Computed values

Within r2SCAN, V_Ta^{0} (site 1 of 3) in monoclinic CN3Nb2Ta6 (No. 10) (24-atom host supercell) is found to have a mean outward shift of the defect site's first shell of neighbours of 0.043 Å and a largest shift of a host atom of 0.089 Å.